Simulation summary

trigonal Sn2CuAu [P-3m1] by PET-OMat-S (machine-learned potential) => ΔEf -0.1 eV per atom
MnBi2Te4 [R-3m], sheet, 1 layer by DFT (LDA) (remark: doubtful: it includes the strain energy of another functional's geometry) => ΔEf -0.1 eV per atom
Hf3ZrSn4S16 [P2/m] by PW91 (remark: doubtful: it includes the strain energy of another functional's geometry) => ΔEf -1.1 eV per atom
Al2AsSb [Pmn21] by DFT-PBE => ΔEf -0.3 eV per atom
tetragonal Zn2MgAs2P4 [P-42m] by PET-MAD-S 1.6 (machine-learned potential) => ΔEf 0.0 eV per atom
trigonal In3AsSb2 [P3m1] by DFT (LDA) (remark: doubtful: it includes the strain energy of another functional's geometry) => ΔEf -0.1 eV per atom
Sb4S3Te3 [C2/m], sheet, 1 layer by PET-MAD-S 1.6+D3(BJ) (machine-learned potential) => ΔEf -0.2 eV per atom
monoclinic ordered Mg0.625Zn0.375S0.75Se0.125Te0.125 [Cm] by DFT-PBEsol => ΔEf -1.1 eV per atom
Cd8S4TeSe3 [P3m1] by DFT-PBE => ΔEf -0.6 eV per atom
monoclinic TaAlN2O [Cc] by DFT-r2SCAN (remark: doubtful: it includes the strain energy of another functional's geometry) => ΔEf -1.8 eV per atom
GaAlP2 [R3m] by DFT-PBEsol => ΔEf -0.5 eV per atom
V2NbMo3S12, nanosheet by PET-OMAD-S (machine-learned potential) => ΔEf -1.0 eV per atom